DFT results

When the gas-phase dissociative electron attachment e⁻ + Mo(OMe)3 → Mo(OMe)2 + OCH3⁻ is calculated with ωB97M-V//ωB97X-D3(BJ) (remark: not checked against measurements; a ground state's spin is unsure), the 0 K thermochemical threshold energy is 2.36 eV.